When CsBaI3 (Pnma) is calculated with DFT-PBEsol (remark: doubtful: a label or description may not fit the structure that was computed), the formation energy from the elements is -1.92 eV/atom.
We ran r2SCAN+D3(BJ) on the neutral Se self-interstitial (Se(i)) in Cu2 Se1 Te1 (Pmm2, No. 25) (32-atom host supercell, chemical potentials taken from the elemental phases) (remark: doubtful) and found that its E_form is 1.74 eV.
When a neutral Sn vacancy (VSn) in Al3 Sn1 (I4/mmm, No. 139) (32 atoms per supercell) is calculated with DFT-PBEsol, the average DOS within approximately ±0.4 eV of the Fermi level is 0.450 states/eV per atom.
When C replacing N (CN) (next to 1 Ge and 2 Si) in Ge3 N8 Si3 (P-6, No. 174) (6.25% C doping) is calculated with DFT-PBEsol, the net spin magnetization integrated over the cell is 1 Bohr magnetons and the largest on-site spin moment is 0.385 Bohr magnetons.